{"formula": "hexagonal NaCuAs", "sg": "P63/mmc, No. 194", "case": "Ti_Na, 1 out of 8", "xc": "PET-MAD-S 1.6 (machine-learned potential)", "substitution energy [eV]": -0.8}
{"formula": "cubic LiF (lithium fluoride)", "sg": "Fm-3m, No. 225", "case": "O_F, 1 out of 16", "xc": "SevenNet-l3i5 (machine-learned potential)", "substitution energy [eV]": 4.0}
{"formula": "O1-nickel dioxide", "case": "Au_Ni, -0.5% (0001) epitaxial strain, dopant fraction 1/9", "xc": "PBE+D3(BJ)", "remark": "doubtful", "substitution energy [eV]": 3.7}
{"formula": "InGaSSe", "case": "Pb_In in a sheet, 1 out of 9", "xc": "PBEsol", "substitution energy [eV]": 1.4}
{"formula": "M'-yttrium tantalate", "sg": "P2/c, No. 13", "case": "F_O (4-fold site), 1 out of 16", "xc": "WC", "remark": "doubtful: it includes the strain energy of another functional's geometry", "substitution energy [eV]": 1.6}
{"formula": "rhombohedral Ge3Si", "sg": "R3m, No. 160", "case": "Al_Si, 1 out of 7", "xc": "LDA", "remark": "doubtful", "substitution energy [eV]": 0.4}
{"formula": "orthorhombic YSc2InN4", "sg": "Pmmm, No. 47", "case": "C_N (next to 2 In, 2 Sc and 2 Y), 1 out of 16", "xc": "SevenNet-0 (machine-learned potential)", "substitution energy [eV]": 2.6}
{"formula": "hexagonal TaSiC2", "sg": "P63mc, No. 186", "case": "In_Si, 1 out of 8", "xc": "PET-OMat-S (machine-learned potential)", "substitution energy [eV]": 1.9}
{"formula": "trigonal NbMoSSe3", "sg": "P3m1, No. 156", "case": "P_S, 1 out of 4", "xc": "r2SCAN+D3(BJ)", "substitution energy [eV]": 2.0}
{"formula": "rhombohedral MgAu2TiGe2", "sg": "R3m, No. 160", "case": "Si_Ge (10-fold site), 1 out of 8", "xc": "PBEsol", "substitution energy [eV]": 0.0}
{"formula": "hexagonal MnIn2TiO6", "sg": "P-6m2, No. 187", "case": "Sn_In, 1 out of 6", "xc": "LDA", "substitution energy [eV]": 0.5}
{"formula": "orthorhombic FeCoPtNi", "sg": "Pmmm, No. 47", "case": "Al_Co, 1 out of 8", "xc": "MACE-MPA-0 (machine-learned potential)", "substitution energy [eV]": -1.3}
{"formula": "Mg2Sc", "sg": "P63/mmc", "case": "Li substituting for Mg, 1 in 16", "xc": "r2SCAN", "substitution energy [eV]": 0.2}
{"formula": "Nb2AsP", "sg": "P1", "case": "Mo substituting for Nb (site 2 of 4), 1 in 12", "xc": "PBEsol", "substitution energy [eV]": 0.9}
{"formula": "rhombohedral SnSb2S2Te2", "sg": "R3m, No. 160", "case": "Se_Te (3-fold site), 1 out of 8", "xc": "TPSS", "remark": "doubtful: it includes the strain energy of another functional's geometry", "substitution energy [eV]": -0.1}
{"formula": "hexagonal KMo3Se3", "sg": "P63/m, No. 176", "case": "P_Se, 1 out of 12", "xc": "r2SCAN+D3(BJ)-ATM", "remark": "doubtful", "substitution energy [eV]": 0.7}
{"formula": "trigonal Ga3NPAs", "sg": "P3m1, No. 156", "case": "Se_P, 1 out of 4", "xc": "PET-MAD-S 1.6 (machine-learned potential)", "substitution energy [eV]": -0.1}
{"formula": "orthorhombic HfZr3O8", "sg": "Amm2, No. 38", "case": "Nb_Zr (site 2 of 2), 1 out of 6", "xc": "PBEsol", "substitution energy [eV]": 3.4}
{"formula": "monoclinic W2Mo2Te5SSe2", "sg": "Cm, No. 8", "case": "P_Te (site 4 of 5), 1 out of 10", "xc": "r2SCAN+rVV10", "substitution energy [eV]": 0.3}
{"formula": "rhombohedral NiCoO2", "sg": "R-3m, No. 166", "case": "Cu_Co, 1 out of 7", "xc": "PBEsol", "substitution energy [eV]": 1.7}
{"formula": "diamond-cubic Ge", "sg": "Fd-3m", "case": "C substituting for Ge, 1 in 32", "xc": "PBE", "substitution energy [eV]": 2.2}
{"formula": "tetragonal InGa2AlP4", "sg": "P-4m2, No. 115", "case": "O_P (next to 2 Al and 2 Ga), 1 out of 16", "xc": "PBEsol", "substitution energy [eV]": -1.4}
{"formula": "SnSi3CGe3", "sg": "Pmm2", "case": "Bi substituting for Sn, 1 in 4", "xc": "PBEsol", "substitution energy [eV]": 0.7}
{"formula": "RuB2-type osmium diboride", "case": "Fe_Os, 1 out of 8", "xc": "PET-OMat-S (machine-learned potential)", "substitution energy [eV]": -0.2}